{"compound": "cubic intermetallic FeAl", "space_group": "Pm3̄m", "method": "revPBE", "remark": "in its own antiferromagnetic order", "net magnetic moment μ [Bohr magnetons per atom]": 0.00}
{"compound": "cubic perovskite RbCoF₃", "method": "revPBE+D3", "remark": "in its own antiferromagnetic order", "net magnetic moment μ [Bohr magnetons per atom]": 0.00}
{"compound": "CsCl-type YRh", "method": "revTPSS", "net magnetic moment μ [Bohr magnetons per atom]": 0.00}
{"compound": "GdC2", "space_group": "I4/mmm", "method": "r2SCAN+D4", "remark": "in its own antiferromagnetic order", "net magnetic moment μ [Bohr magnetons per atom]": 0.00}
{"compound": "orthorhombic TiPd martensite", "method": "optB88-vdW", "net magnetic moment μ [Bohr magnetons per atom]": 0.00}
{"compound": "Cu3Mg(OH)6Cl2", "space_group": "P-3m1", "method": "LAK", "net magnetic moment μ [Bohr magnetons per atom]": 0.17}
{"compound": "FeB-type LaSi", "method": "B3LYP", "net magnetic moment μ [Bohr magnetons per atom]": 0.00}
{"compound": "rock-salt EuO", "method": "PBE0", "net magnetic moment μ [Bohr magnetons per atom]": 3.50, "lab value": "saturation moment per atom 3.4 μB (NaCl type, 0 K)"}